Computed values

Within HSE06-D3(BJ)//r²SCAN+rVV10, the etch step (*O)SiF3 + Cl2(g) → *OCl + SiClF3(g) (Cl2 breaking the last Si-O back bond; once the site has reacted with 1 HF) on α-quartz SiO2(0001) with 9.7 F per nm² (1.44 nm² cell) (remark: r2SCAN+rVV10 missed its lab check on barriers; a lower path may exist) is found to have an activation energy E_a, referenced to the adsorbed state of 3.07 eV, a transition-state energy relative to the separated reactants of 2.84 eV, an E_a,rev (from the adsorbed products) of 1.54 eV and a largest cumulative energy rise from any state to a later one on the reaction and desorption pathway of 3.07 eV. Within HSE06-D3(BJ)//r²SCAN+rVV10, the etch step (*Ge)2(*GeH)GeF + H2O(g) → (*Ge)2GeF(OH) + *GeH2 (H2O breaking the Ge-Ge dimer bond) on Ge(100)-2×1 with the dangling bond of every dimer atom saturated by one H (1.28 nm² cell) (remark: r2SCAN+rVV10 missed its lab check on barriers) is found to have a forward barrier from the adsorbed state of 1.19 eV. The reaction PH2C(CH3)3(g) → PHC(CH3)3* + H* (dissociative adsorption; PHC(CH3)3 goes to the Si rest atom and H to the Si adatom) at an adatom and the nearest rest atom (bare Si and bare Si) on clean Si(111)-2×2 with adatoms (1.54 nm² cell) was studied in HSE06-D3(BJ)//r²SCAN+rVV10 (remark: r2SCAN+rVV10 missed its lab check on barriers; the path was followed in a higher electronic state; the surface has already gained unpaired spins), where its E_a (relative to the adsorbed state) equals 0.41 eV.